First-principles data

With RPBE, we obtain for Cl at the asymmetric 35.4° grain boundary (1 -4 1)/(-11 -4 5) (Σ27) in L12 Al3Sc (lowest arrangement found, 1.88 solute atoms per nm²) (remark: not checked against measurements; the solute changed the boundary's structure; counted from an added atom in the bulk, though it's lower there on a host's site; a lower structure may exist) a segregation energy from an interstitial site in bulk Al3Sc (negative if bound) (mean per solute atom) of -4.21 eV.